Within AM05, a (100) film of vanadium dioxide (thickness: approx. 9 Å) is found to have a density of states within about 0.2 eV of the Fermi energy of 0.430 states/eV per atom, a spin polarisation in the vicinity of the Fermi level of 91.19 % and a max. atomic spin moment ms of 1.335 Bohr magnetons.

monoclinic ordered BiSbSe1.5S1.5 (Pm, monoclinic) was studied in PBEsol+D3(BJ) (remark: doubtful: the gap is so narrow that the bands may be inverted), where its reciprocal of the direction-averaged inverse hole effective mass equals 0.487 m0.

monoclinic Ga2AlIn2Y3N8 (Cm, monoclinic) was studied in DFT-PBE (remark: doubtful: it includes the strain energy of another functional's geometry), where its E_form equals -0.59 eV/atom.

Within PET-OMat-S (machine-learned potential), tetragonal NiPtFe2 (P4/mmm, tetragonal) is found to have a polycrystalline shear modulus in the Voigt-Reuss-Hill approximation of 89.96 GPa, a Young's modulus E in the Hill approximation of 230.1 GPa, an elastic stiffness constant C11 of 224.5 GPa, an elastic stiffness constant C12 of 135.1 GPa, an elastic stiffness constant C13 of 136.8 GPa and an elastic stiffness constant C33 of 310.2 GPa.

Within DFT-PBEsol, GaAl4As5 (I-4) is found to have a unit-cell parameter a of 8.990 Å, a cell length c of 5.686 Å, a D_calc of 3.991 g/cm³, a mean nearest-neighbor separation of 2.461 Å and a minimum interatomic distance of 2.460 Å.

Within BLYP, a neutral germanium vacancy (site 2 of 2) in trigonal Si2CGe (P3m1, trigonal) (simulation box of 32 atoms) is found to have a density of states within about 0.4 eV of the Fermi energy of 0.146 states/eV per atom.

Within DFT-PBE, a (110)-oriented surface of tetragonal PtCo2Fe3 (P4/mmm, tetragonal) (7.8 Å thick) is found to have a density of states within about 0.2 eV of the Fermi energy of 0.888 states/eV per atom, a spin polarisation in the vicinity of the Fermi level of -57.52 % and a max. atomic spin moment ms of 2.988 Bohr magnetons.

Within DFT-PBE, a (11-20)-oriented surface of rhombohedral HfTiCN (R3m, rhombohedral) (9.5 Å thick) is found to have an electron work function of 3.30 eV.

Within optB88-vdW, the (100) surface of RuVO4 (Cmmm) (9.8 Å film) is found to have a density of states within about 0.2 eV of the Fermi energy of 0.519 states/eV per atom.

The (11-20) surface of R8 Si (R-3) (16.5 Å film, hydrogen-capped) was studied in LAK, where its IP equals 4.62 eV.

Within DFT-PBEsol, a neutral silicon vacancy in 3C-silicon carbide (F-43m, cubic) (54-atom simulation cell, C-rich chemical potentials) is found to have a formation energy of 7.19 eV.

A (010)-oriented surface of monoclinic Y3LaO6 (Cm, monoclinic) (3.7 Å thick) was studied in CHGNet 0.3.0 (machine-learned potential), where its surface formation energy equals 0.86 J m⁻².

trigonal ordered In0.5Ga0.5P0.5Sb0.5 (P3m1, trigonal) was studied in PET-OMAD-S (machine-learned potential), where its atomic volume equals 26.8 Å³ per atom.

A (10-10)-oriented surface of hexagonal ZnCo (P6/mmm, hexagonal) (11.3 Å thick) was studied in DFT-PBE, where its electron work function equals 4.54 eV.

A (11-20)-oriented surface of rhombohedral ScTe2Sb3Se (R3m, rhombohedral) (8.3 Å thick) was studied in r2SCAN+D3(BJ)-ATM, where its E_vac − E_CBM equals 4.20 eV.

Within r2SCAN+D3(BJ)-ATM, a sheet of monoclinic ordered Ge0.5Si0.5P (Cm, monoclinic) (2 monolayers) is found to have a calculated energy band gap of 1.35 eV.

Within LAK, zinc-blende GeC (F-43m) is found to have an atomic volume of 12.2 Å³ per atom.

A sheet of InNbP2Br2 was studied in DFT-PBEsol (remark: doubtful), where its IP equals 5.99 eV.

Within DFT-r2SCAN, neutral interstitial carbon in H-phase Ti2CS (supercell size: 32 atoms, reference: pure elements) is found to have a formation energy of 3.46 eV.

The (100) surface of NiAl5 (Cmmm) (3.9 Å film) was studied in EAM (force field), where its surface formation energy equals 1.13 J m⁻².

A (010)-oriented surface of monoclinic NiHfGeSi (P21/m, monoclinic) (5.5 Å thick) was studied in PET-OMat-S (machine-learned potential), where its surface formation energy equals 1.49 J m⁻².

A neutral silicon vacancy (site 2 of 2) in tetragonal ordered Hf0.5Zr0.5SiO4 (I-4m2, tetragonal) (simulation box of 36 atoms) was studied in DFT-PBE, where its total magnetic moment per cell equals 4 Bohr magnetons and its max. atomic spin moment ms equals 0.699 Bohr magnetons.

Within DFT-PBE, a (100)-oriented surface of tetragonal CoTiZrSi2 (I-4m2, tetragonal) (7.6 Å thick) is found to have a density of states within about 0.2 eV of the Fermi energy of 0.736 states/eV per atom, a spin polarisation in the vicinity of the Fermi level of -13.72 % and a max. atomic spin moment ms of 0.496 Bohr magnetons.

hexagonal Co6MgSi6 (P6/mmm, hexagonal) was studied in DFT-r2SCAN, where its atomic volume equals 11.6 Å³ per atom.